Simulation summary

rock-salt MgO, (001) film at -1% biaxial strain, space group I4/mmm by r2SCAN+rVV10 (remark: not checked against measurements) → mean bond length of Mg 2.083 Å, shortest bond of Mg 2.073 Å, effective coordination number of Mg 6, largest displacement of Mg from its ideal site 0.00 Å, largest displacement of O from its ideal site 0.00 Å
a-SiO2 with a surface OH coverage of 4.1 per nm², reaction O-H* + Ru(acac)3 → O-Ru(acac)2* + Hacac (Ru(acac)3 = tris(acetylacetonato)ruthenium) at a full inhibitor layer of acetic acid (bound by AcOH + OH* → C2H3O2* + H2O; 3.4 per nm²), 1.45 nm² surface unit cell by HSE06-D3(BJ)//r2SCAN+rVV10 (remark: not checked against measurements; an unconfirmed saddle; crowded by its periodic images; one patch of a glass that a learned potential made; the slab has a lower form) → activation barrier (from the adsorbed state) 2.60 eV
the gas-phase reaction Hf(NHtBu)(OMe)3 → Hf(NH2)(OMe)3 + Me2C=CH2 by CCSD(T)//PBE0-D3(BJ) (remark: not checked against measurements) → reaction enthalpy at 298 K 70.7 kJ/mol
3C-silicon carbide, Al_C defect, +1 charge state with 2 unpaired e⁻, excluding scattering by free carriers by HSE06 (partly with r2SCAN force constants) + T-matrix and Boltzmann transport (remark: the same calculation in r2SCAN missed its lab check on dopants that give free carriers; the defect's scattering is probably a little low; leaves out scattering by the defect's spin or reorientation; may not be converged in the phonon mesh; rough, as its electronic state depends on the k-points) → threshold defect concentration (lowering the lattice thermal conductivity at 300 K by 10%) 1.5e+18 cm⁻³, threshold defect concentration (lowering the lattice thermal conductivity at 300 K by 50%) 3.6e+19 cm⁻³
BiPh3 adsorbed on hydroxylated α-Al2O3(0001), with 15.3 bridging OH per nm², intact molecule, surface coverage 0.73 nm^-2 by r2SCAN+rVV10 → shortest nonbonded distance from adsorbate H to surface O 2.20 Å
model structure 2 for the SiO2-on-Si(001) system, O atom (bonded to 2 Si at 1.62 Å with an angle of 132°; 3.2 Å from the defect's centre; 4.8 Å into the amorphous SiO2 from the interface) at interstitial H (charge -1; 3.8 Å into the amorphous SiO2 from the interface) in a stack by HSE06 (remark: one small model of the interface) → intrinsic-atomic-orbital (IAO) charge of O (ground state) -0.92 e
clean (0001) facet of Co, reaction Hacac → acac* + H* (by O-H scission; Hacac = acetylacetone (enol)), 0.84 nm² surface unit cell by optB88-vdW//r2SCAN+rVV10 (remark: r2SCAN+rVV10 missed its lab check on barriers) → activation barrier (from the adsorbed state) 0.68 eV, transition-state energy (relative to the separated reactants) -0.32 eV
a-Ga-Zn-O (cation ratio Ga:Zn = 5:1), O atom (bonded to 3 Ga; 3.59 Å from the defect) at an O vacancy (charge 0; the missing O was bonded to 3 Ga; nearest metals Ga at 1.4 Å, Ga at 1.5 Å, Ga at 2.1 Å, Ga at 3.2 Å and Ga at 3.3 Å) by r2SCAN (remark: not checked against measurements; a learned potential made the glass; with the core hole its sign may differ) → initial-state O 1s binding-energy shift (relative to its element's mean in the defect-free film) 0.67 eV, initial-state O 1s binding-energy shift (relative to the same atom without the defect) 0.38 eV
amorphous mixed oxide of indium, gallium and zinc in the atomic proportions 1:1:2, Ga atom (bonded to 4 O at 1.81 to 1.88 Å), defect-free, melt-quenched sample 3 by LAK on r2SCAN geometries (remark: such values missed their lab check; a learned potential made the glass) → quadrupole coupling C_Q of ⁷¹Ga 16.4 MHz
the reaction MoO2Br2* → MoO2Br* + Br* on Mo(110) precovered with 3.6 C2H5 per nm², 1.12 nm² cell by harmonic transition-state theory on r2SCAN+rVV10//rev-vdW-DF2 (remark: the same calculation in rev-vdW-DF2 missed its lab check on clean surfaces' barriers; the layer rearranges into a higher form than its reference, and a lower one may exist; the barrier may be too high, as the path starts above the reactants' lowest state; the saddle has no imaginary mode on a rigid slab; may be too fast, as any rise to the separated fragments isn't counted) → log10 of the forward rate constant in s⁻¹ (200 °C) 4.1, log10 of the forward rate constant in s⁻¹ (300 °C) 5.6, log10 of the forward rate constant in s⁻¹ (400 °C) 6.6
an isolated pair of neutral Ir and Au atoms, lowest electronic state found, relative to the separate atoms by scalar-relativistic Hartree-Fock (remark: not checked against measurements) → interaction energy (1 Å apart) 334.8 eV, interaction energy (1.1 Å apart) 209.4 eV
amorphous mixed oxide of indium, gallium and zinc in the atomic proportions 2:1:1, O atom (of a hydroxyl; neighbours In at 2.13 Å (which has 5 O), In at 2.27 Å (6 O); H at 0.969 Å; 0.97 Å from the defect) at interstitial H (charge -1; as a hydroxyl; nearest metals In at 2.6 Å, In at 2.7 Å, Zn at 2.8 Å, Ga at 2.8 Å and Zn at 3.2 Å) by r2SCAN ΔSCF (remark: a learned potential made the glass; it may ionize in a larger cell; metals trap two of the electrons, and in HSE06 such forms are almost never as stable as charge +1; without the cell's charged background, about 0.2 eV higher per unit of positive charge) → core-level O 1s binding-energy shift (relative to its element's mean in the defect-free film) 1.39 eV
bare Si(100), with buckled dimers (p(2×2)), C atom (bonded to 3 H and N; one of 3 alike) of intact adsorbed NMe3, coverage 0.85 per nm² by PBEsol ΔSCF on r2SCAN+rVV10 geometries (remark: not checked against measurements) → core-level C 1s binding-energy shift (relative to C bonded to 3 H and N in gaseous NMe3) -0.14 eV
reaction PtCl2(CO)2(g) + 2/3 Si3H8(g) → PtSi(s) + SiCl2(g) + 2 CO(g) + 8/3 H2(g) by optB88-vdW//rev-vdW-DF2 (remark: this method missed its lab check, putting depositions too far uphill) → electronic reaction energy -0.58 eV, reaction free energy with each gas at 1 bar (200 °C) -3.16 eV, reaction free energy with each gas at 1 bar (300 °C) -3.64 eV, reaction free energy with each gas at 1 bar (400 °C) -4.12 eV
nickel monosilicide (Pnma, orthorhombic), molybdenum diffusion by exchange with a vacancy, substitutional on the Ni site, paired with a Ni vacancy, b < a < c setting by r2SCAN → Bader charge of Mo (at the transition state) 0.28 e, magnetic moment of Mo (at the transition state) 0.0 μB, relaxation volume (at the transition state) 2.6 Å³, shortest Mo-Si distance (at the transition state) 2.34 Å, shortest Mo-Ni distance (at the transition state) 2.79 Å
clean Ge(001)-2×1, reaction BH3(g) → BH2* + H* (dissociative adsorption) at neighbouring atoms of two dimers in one row (bare Ge and bare Ge), 2.56 nm² cell by HSE06-D3(BJ)//r2SCAN+rVV10 (remark: not checked against measurements) → adsorption energy before reaction (negative if bound) -1.44 eV, reaction energy (from the separated reactants to the product) -1.19 eV
Ce-alloyed polar Pca2₁ HfO2 with Ce on 6.25% of cation sites, (001) thin film, in-plane biaxial strain -1%, one Hf30Ce2O64 quasirandom supercell, homogeneous ferroelectric switching along the polar/spacer layer-exchange path by r2SCAN (remark: not checked against measurements) → switching barrier 74.6 meV per formula unit, energy of the reversed state relative to the start, with the dopants left in place 0.0 meV per formula unit, spontaneous polarization (half the charge switched along c) 52.7 μC/cm²
gas-phase dissociative electron attachment e⁻ + ZrMe3 → ZrMe2⁻ + CH3 by B2GP-PLYP-D3(BJ)//ωB97X-D3(BJ) (remark: not checked against measurements; spin-contaminated) → thermochemical threshold energy at 0 K 2.54 eV
diamond (100) surface, initially bare with (2×1) symmetric dimers, with 4.0 × 10¹⁴ O atoms/cm² adsorbed, surface unit cell of 1.01 nm² by r2SCAN+rVV10 (remark: a rebuilt layer, which a real surface needn't reach; its electronic state is in doubt; r2SCAN+rVV10's magnetism here may be an artefact) → mean Bader charge (added O bonded to 2 C) -1.00 e, mean O-C bond length (added O bonded to 2 C) 1.432 Å
low-density non-crystalline InGaZnO4 (mass density 4.75 g/cm³), Ga atom (bonded to 4 O at 1.81 to 1.88 Å) (the lower in coupling of 2 such), defect-free, melt-quenched sample 1 by HSE06 on r2SCAN geometries (remark: such values missed their lab check; a learned potential made the glass) → quadrupole coupling C_Q of ⁷¹Ga -18.3 MHz
isolated As⁰–Cd⁰ atom pair, for the lowest-energy unrestricted determinant found by scalar-relativistic LDA (remark: unlike r2SCAN's) → net number of unpaired spins (0.35 Å apart) 3, net number of unpaired spins (2.4 Å apart) 1
the aqueous oxidation of the Ga-P bond of Ga(OH)2(H2O)-PH2 (a cluster model of GaP) by H2O2 with H3O⁺, 3 further explicit waters, etchant at 1 mol/L, its parts already together, multistep oxidation by LC-ωPBE-D3(BJ)/SMD//B3LYP-D4 (remark: this method missed its lab check; includes the metal's uptake of water; the metal may hold too few waters) → Gibbs energy of the reactant complex relative to the separated reactants (25 °C) -33.5 kJ/mol, Gibbs energy of the first transition state relative to the separated reactants (P-O forms, O-O breaks and 2 H transfers, 25 °C) 95.0 kJ/mol, Gibbs energy of the first intermediate relative to the separated reactants (with the bond whole and no new group other than water on the metal after the oxidant has split, 25 °C) -368.6 kJ/mol, Gibbs energy of the second transition state relative to the separated reactants (H transfer, 25 °C) -365.9 kJ/mol, Gibbs energy of the second intermediate relative to the separated reactants (with the bond whole and no new group other than water on the metal after the oxidant has split, 25 °C) -374.0 kJ/mol, Gibbs energy of the third transition state relative to the separated reactants (Ga-O forms, 25 °C) -359.1 kJ/mol
hydrogenated amorphous silicon carbonitride (SiCN:H) with 39% H (modelled as Si36N22C28H54), reaction Si-N + HBr → Si-Br + H-N of one molecule with one Si-N bond, at one 1.77 Å bond picked as typical, with the attacked Si bonded to 3 N and 1 C, and the leaving N to 3 Si at angles of 118° and 122° to the bond by transition-state theory on r2SCAN+rVV10 (remark: not checked against measurements; the glass is a bond-switching model; the highest of 2 saddles; the molecule is no longer intact at the start; rough, as the saddle's unstable mode wasn't resolved; no tunnelling or back reaction) → log10 of the prefactor in s⁻¹ (including the zero-point term, 25 °C) 12.7, log10 of the rate constant in s⁻¹ (once the molecule is beside the bond, 400 °C) 6.3, log10 of the prefactor in s⁻¹ (including the zero-point term, 400 °C) 12.7, log10 of the rate constant in s⁻¹ (once the molecule is beside the bond, 900 °C) 9.0, log10 of the prefactor in s⁻¹ (including the zero-point term, 900 °C) 12.7
intermediate in the gas-phase ligand-exchange reaction NbBr5 + Al(C2H5)3 → Nb(C2H5)Br4 + Al(C2H5)2Br, singlet, both breaking and forming bonds present by PBE0-D3(BJ)//ωB97X-D3(BJ) (remark: not checked against measurements) → enthalpy at 298 K relative to the separated reactants -78.3 kJ/mol
2H-molybdenum diselenide, Mg_Mo defect, Δμi = 0 for all elements, relative to the elemental phases by HSE06 (remark: a hybrid suits this metal reservoir poorly; not checked against measurements) → formation energy with Fermi level in mid gap 2.67 eV, most stable charge with Fermi level in mid gap -1 e, formation energy with Fermi level at valence band top (charge 0) 3.11 eV, formation energy with Fermi level at valence band top (charge -1) 3.38 eV, formation energy with Fermi level at valence band top (charge -2) 4.40 eV
Al13 Os4 (C2/m, monoclinic), structure optimized with r2SCAN, axes chosen so that a > c > b by PBEsol → product ρλ of resistivity and mean free path (constant mean free path, from the conductivity's mean over directions) 24.2 ×10⁻¹⁶ Ω m²
SiH3(NEt2) adsorbed on Ru(0001), with a full layer of H in fcc hollows, intact molecule, surface coverage 0.99 nm^-2 by vdW-DF2 → shortest bond from adsorbate Si to surface Ru 2.48 Å
Ga2O3 in the amorphous state, O atom (bonded to 3 Ga; 2.52 Å from the defect) at an O vacancy (charge +2; the missing O was bonded to 3 Ga; nearest metals Ga at 2.6 Å, Ga at 2.8 Å, Ga at 2.8 Å, Ga at 3.0 Å and Ga at 3.2 Å) by r2SCAN (remark: not checked against measurements; a learned potential made the glass; without the cell's charged background, about 0.2 eV higher per unit of positive charge; with the core hole its sign may differ) → initial-state O 1s binding-energy shift (relative to its element's mean in the defect-free film) 0.36 eV, initial-state O 1s binding-energy shift (relative to the same atom without the defect) 0.33 eV
amorphous In-Ga-Zn oxide (In:Ga:Zn = 3:1:2), O atom (bonded to 2 In and 1 Ga at 1.87 to 2.36 Å), defect-free, quenched sample 3 by r2SCAN with semicore states (remark: such values missed their lab check; a learned potential made the glass; the sign means little, as η is near 1) → quadrupole coupling C_Q of ¹⁷O 1.93 MHz
epsilon-Au3In, after r2SCAN structural relaxation, unit cell with a < c < b by r2SCAN + spin-orbit coupling → mean Fermi velocity 12.4 ×10⁵ m/s
the gas-phase reaction Al(CH3CH(CH2)CH3)2(Me-amd) → Al(CH3CH(CH2)CH3)(Me-amd) + CH3CH(CH2)CH3, Me-amd: N,N'-dimethylacetamidinate by ωB97M(2)//PBE0-D3(BJ) (remark: not checked against measurements) → reaction enthalpy at 298 K 346.6 kJ/mol
(100) surface of β-ZrF4, reaction Zr* + 4 F* + SiI4(g) → Zr vacancy + ZrF3I(g) + SiFI3(g) at a top Zr atom (originally bonded to 6 F), surface unit cell of 1.54 nm² by ωB97M-V//r2SCAN+rVV10 (remark: r2SCAN+rVV10 missed its lab check on which materials etch) → overall reaction energy per atom removed 3.27 eV